Simulation summary

1. BaLaTi2O6 (space group P4/mmm): r2SCAN average titanium spin moment with its induced spin polarisation included 0.19 μB